Compound  Symmetry  Method  Hole effective mass in the heaviest direction [m_e]  Energy separation between the highest and second-highest valence bands at the VBM k-point [eV]  Smallest separation ΔE_min to the next band for near-edge hole states [eV]  Splitting between the spin-up and spin-down valence band maxima [eV]
monoclinic Ca2Pb3O8  C2/m, #12  r2SCAN  23.42  0.12  0.03  0.00
MgS  F-43m  r2SCAN  1.58  0.00  0.00  0.00